DFT results

r2SCAN+rVV10 predicts that ThCeCs2Se4 in P2/m, No. 10 has a net magnetization of 0.00 μB per atom.
r²SCAN gives Pd3CoFe in P21/m, No. 11 a ħω_p of 5.11 eV, a r.m.s. Fermi speed of 4.86 ×10⁵ m/s, an electrical resistivity times electron MFP of 12.6 ×10⁻¹⁶ Ω m², a minimum plasma frequency of 4.97 eV, a maximum plasma frequency of 5.21 eV and a best-axis ρλ of 11.9 ×10⁻¹⁶ Ω m².
r2SCAN+U gives Rb2Pu2O7 in P21/c a mean atoms-in-molecules (AIM) basin volume for Rb of 25.0 Å³, a mean atoms-in-molecules (AIM) basin volume for Pu of 14.6 Å³ and a mean atoms-in-molecules (AIM) basin volume for O of 15.8 Å³.
r²SCAN predicts that LaYIrO6 in P-31c has a net magnetization of 0.00 μB per atom.
r²SCAN gives PtIr2W2B5 in Imm2, No. 44 an elastic constant C11 of 540 GPa, an elastic constant C12 of 193 GPa, an elastic constant C13 of 169 GPa, an elastic constant C22 of 616 GPa, an elastic constant C23 of 215 GPa and an elastic constant C33 of 476 GPa.
r²SCAN gives Sc2Ru3Al2 in C2/m a distance between nearest ruthenium atoms of 2.48 Å, a shortest Ru–Al bond length of 2.54 Å and a shortest Sc–Ru bond length of 2.71 Å.
r²SCAN gives Y2NiAs in Amm2 a principal EFG component V_zz at the Ni site of 1.87 ×10²¹ V/m², an EFG asymmetry parameter η at the Ni site of 0.80, an abs(C_Q) for Ni of 7.34 MHz, a highest Ni NQR frequency of 4.04 MHz, a principal EFG component V_zz at the As site of -5.45 ×10²¹ V/m² and an EFG asymmetry parameter η at the As site of 0.02.
r²SCAN predicts that Ca4Sr3Ba2 in C2/m, No. 12 has an elastic constant C11 of 16.6 GPa, an elastic constant C12 of 11.5 GPa, an elastic constant C13 of 10.7 GPa, an elastic constant C22 of 14.1 GPa, an elastic constant C23 of 11.9 GPa and an elastic constant C33 of 14.9 GPa.
r²SCAN gives CuLiCs2F6 in P-3m1, No. 164 an average volume per atom of 16.7 Å3/atom.
r²SCAN gives Zn3Pd2Ba3 in Cmcm, No. 63 a principal EFG component V_zz at the Pd site of 5.65 ×10²¹ V/m², an EFG asymmetry parameter η at the Pd site of 0.99, an abs(C_Q) for Pd of 90.1 MHz and a highest Pd NQR frequency of 23.9 MHz.
HSE06 gives AgCoF3 in R-3c a calculated minimum direct band gap of 3.08 eV.
r²SCAN gives Ca2AgN in R3m an imaginary dielectric function ε_2 (interband only) at 3 eV of 8.1 and an imaginary dielectric function ε_2 (interband only) at 5 eV of 2.6.